1. hydrolytic cleavage of the germanium–oxygen bond of the GeO₂ model compound GeCl₂(OH)-OGeH₃ by H₃O⁺ in aqueous acid, microsolvated by 3 extra waters, 1 mol/L etchant, associative route: ωB97M-V/SMD//B3LYP-D4 (remark: this method missed its lab check; the change with temperature is unreliable) Gibbs energy barrier at 80 °C (largest rise from the reactants or any minimum reached first) 70.0 kJ/mol, log10 of the Eyring rate per bond in s⁻¹ (80 °C, 1 mol/L of etchant) 2.5, Gibbs energy barrier at 160 °C (largest rise from the reactants or any minimum reached first) 87.4 kJ/mol, log10 of the Eyring rate per bond in s⁻¹ (160 °C, 1 mol/L of etchant) 2.4